α-cristobalite SiO2 in P41212; DFT (LDA); heat of formation: -3.16 eV/atom [measured: formation enthalpy = -909 kJ/mol (α-cristobalite, 298 K)]
W$_2$GeSi$_3$ in #10; SCAN (remark: doubtful: it includes the strain energy of another functional's geometry); heat of formation: -0.18 eV/atom
ScAgSn in P-62m; DFT-PBEsol; heat of formation: -0.53 eV/atom
NiCuSn$_2$ in #51; RPBE; heat of formation: -0.11 eV/atom
TaMoS$_2$Te$_2$ in #156; PET-OMat-S (machine-learned potential) (remark: doubtful: it includes the strain energy of another functional's geometry); heat of formation: -0.59 eV/atom
Hg$_2$TeS in #46; DFT-PBEsol; heat of formation: 0.09 eV/atom
In$_2$GaAlO$_6$ in #187; PW91 (remark: doubtful: it includes the strain energy of another functional's geometry); heat of formation: -1.99 eV/atom
Y6Mn14Fe9 in Fm-3m; DFT-PBE; heat of formation: 0.02 eV/atom
Mg$_3$CdZn$_2$Se$_6$ in #156; DFT-r2SCAN (remark: doubtful: it includes the strain energy of another functional's geometry); heat of formation: -1.12 eV/atom
VTiGe$_2$ in #65; vdW-DF-C09; heat of formation: -0.31 eV/atom
Au$_2$AgIn in #38; optB86b-vdW (remark: doubtful: it includes the strain energy of another functional's geometry); heat of formation: -0.12 eV/atom
Ta$_3$NbO$_{10}$ in #6; DFT-PBEsol; heat of formation: -2.87 eV/atom
AgAsCl4 in P-1; vdW-DF-C09; heat of formation: -0.63 eV/atom
MoIr in #187; DFT-r2SCAN (remark: doubtful: it includes the strain energy of another functional's geometry); heat of formation: -0.18 eV/atom
KNaO in #216; PW91; heat of formation: -1.11 eV/atom
Sn$_5$ZnSSe$_5$ in #6; DFT-PBEsol (remark: doubtful: it includes the strain energy of another functional's geometry); heat of formation: -0.43 eV/atom
YSc$_3$InN$_5$ in #8; DFT-PBE (remark: doubtful: it includes the strain energy of another functional's geometry); heat of formation: -1.37 eV/atom
BiSc$_3$N$_4$ in #12; DFT-PBEsol; heat of formation: -1.29 eV/atom
Co$_4$CdB$_4$Pb in #65; DFT-PBE; heat of formation: 0.01 eV/atom
spinel cadmium chromium sulfide in #227, FM ordering; DFT-r2SCAN (remark: doubtful: it includes the strain energy of another functional's geometry); heat of formation: -0.97 eV/atom
Ga$_7$Sb$_2$As$_5$ in #160; DFT-PBE; heat of formation: -0.27 eV/atom
LiVNCl in #187; DFT-PBEsol; heat of formation: -0.77 eV/atom
PdIn2 in R3m; DFT-PBE; heat of formation: -0.23 eV/atom
Zr$_2$NbRu$_3$Si$_3$ in #38; DFT (LDA); heat of formation: -0.86 eV/atom